Compound & Space group & System & Theory & Result \\
\hline
barium tin titanium oxide (Ba$_{2}$SnTiO$_{6}$) & No. 38 & - & DFT-PBEsol & longest Ba–neighbour distance in the first coordination sphere 2.988 Å \\
2H-gallium phosphide & - & - & BLYP & lowest zone-center optical phonon frequency (negative if imaginary) 82.57 cm-1 \\
Ge$_{6}$SiC$_{5}$ & No. 8 & at 8 GPa & vdW-DF-cx & computed band gap 0.00 eV \\
Ni$_{4}$Sb$_{3}$S$_{5}$ & No. 146 & - & DFT-PBEsol & V/N 16.2 A^3/atom \\